Calculated properties

With DFT-PBEsol, we obtain for rhombohedral YOF a lowest optical phonon at the zone centre (negative if imaginary) of 136.8 cm⁻¹.